DFT results

DFT (r2SCAN) run on SnCoCu2Se4 [#121] finished: electron density-of-states effective mass = 1.4 mₑ, conduction-band effective DOS at 300 K = 4.4e+19 cm⁻³, energy of the next same-spin conduction band above the lowest conduction band = 0.42 eV, effective mass of holes = 0.72 mₑ, valence band DOS mass = 0.88 mₑ, effective density of states for holes at T = 300 K = 2.1e+19 cm⁻³